Simulation summary

| Formula | Case | Functional | Remark | Formation energy with Fermi level at valence band top (charge +2) [eV] |
|---|---|---|---|---|
| diamond cubic Si | gold at an interstitial site, in the growth that favours it most, with chemical potentials relative to the elements of -0.02 eV for Au | r2SCAN with HSE06 band edges | a lower state may be missing; the defect may not keep this charge in a larger cell; not checked against measurements | 2.69 |